## Hf(NEtMe)4 adsorbed on bare Ir(111), non-dissociative adsorption, θ = 0.63 nm⁻²
r2SCAN+rVV10 results
shortest interfacial Hf-Ir bond, adsorbate Hf to substrate Ir: 2.87 Å
shortest interfacial N-Ir bond, adsorbate N to substrate Ir: 2.13 Å
largest change in Hf–N bond distance upon adsorption: 0.326 Å
largest change in C–N bond distance upon adsorption: 0.038 Å
largest change in C–H bond distance upon adsorption: 0.018 Å